First-principles data

Ti_Ga-doped α-Ga<sub>2</sub>O<sub>3</sub> (R-3c) at 3.12% Ga-site occupancy (1.3×10^21 cm^-3), periodic neutral doping, host r2SCAN lattice, site symmetry 1, without spin-orbit coupling by HSE06 on r²SCAN geometries (remark: not checked against measurements; another form is close in energy, and other methods may prefer it) => atom-projected weight of Ti at the conduction band edge E<sub>C</sub> 0.3 %, difference in conduction band edge energy between spin channels (minority minus majority) 0.005 eV